{"compound": "MgFeRhO4", "space_group": "P4122", "method": "r2SCAN+U", "square root of the c-axis mean-square displacement (MSD) of O at 298 K [angstrom]": 0.070, "u_rms,⊥c(O, 298 K) [angstrom]": 0.070}
{"compound": "Ca2NbO3N", "space_group": "Cmc21", "method": "DFT (r2SCAN)", "remark": "signs depend on the cell's orientation", "SHG tensor component d33 [pm/V]": -21.4, "SHG tensor component d31 [pm/V]": -3.93, "SHG tensor component d32 [pm/V]": 1.99}
{"compound": "La2MgPtO6", "space_group": "R-3", "method": "DFT (r2SCAN)", "vibrational contribution to the free energy at 50 K [meV per atom]": 60, "vibrational contribution to the free energy at 100 K [meV per atom]": 58, "vibrational contribution to the free energy at 200 K [meV per atom]": 47, "vibrational contribution to the free energy at 298 K [meV per atom]": 28, "vibrational contribution to the free energy at 600 K [meV per atom]": -68, "vibrational contribution to the free energy at 1000 K [meV per atom]": -251}
{"compound": "AsS2", "space_group": "C2", "system": "electrons", "method": "r2SCAN + spin-orbit coupling", "S at carrier concentration 1e+18 cm⁻³ and T = 900 K [uV/K]": -722, "S at carrier concentration 1e+19 cm⁻³ and T = 900 K [uV/K]": -524, "S at carrier concentration 1e+20 cm⁻³ and T = 900 K [uV/K]": -330, "S at carrier concentration 1e+21 cm⁻³ and T = 900 K [uV/K]": -155}